First-principles data

Mg2AsN3 (#36) | r2SCAN+rVV10 | r2SCAN-BTE phonon thermal conductivity at 300 K, maximised over all directions: 51.29 W m-1 K-1